Compound & Space group & Theory & Average Co 2p3/2 screening shift [eV] \\
\hline
intermetallic VFeCo$_{4}$Ga$_{2}$ & I4$_{1}$/amd & r2SCAN & -0.14 \\